Simulation summary

trimethylsilylated α-cristobalite SiO2(101) (2.4 OSiMe3/nm², 2.4 OH/nm²), C atom (in a molecule with no bond to the surface; bonded to H, O and C) of intact adsorbed benzaldehyde, 0.61 nm⁻² coverage by PBEsol ΔSCF on r²SCAN+rVV10 geometries (remark: not checked against measurements; one of several forms of this termination; at best metastable, as a reacted form is lower; less sure, as electrons probably drifted into a level that the hole pulls down) => core-level C 1s binding-energy shift (relative to C bonded to H, O and C in gaseous benzaldehyde) -0.70 eV
aqueous-phase reaction between SiF(SiH3)3 and HOCl forming HCl and SiF(SiH3)2(OSiH3), in pure water, 1 M undissociated molecules, continuum solvation only by ωB97M-V/SMD//B3LYP-D4 (remark: checked against only a few measurements) => free energy of reaction ΔGr (T = 25 °C) -433.0 kJ mol⁻¹, electronic energy change of the reaction -438.5 kJ mol⁻¹